GGA-PBEsol predicts that Li2HOCl (Pnma) (+1.2% biaxial strain in the (001) plane) has a strain-induced change in total energy of 0.279 meV per atom and an average in-plane stress (σxx + σyy)/2 (tensile > 0) of 0.400 GPa.
PET-OMat-S (machine-learned potential) gives Ca₂ScTaO₆ (I4/m) (remark: without LO-TO splitting) a highest-frequency Γ mode without LO–TO splitting of 830 cm⁻¹.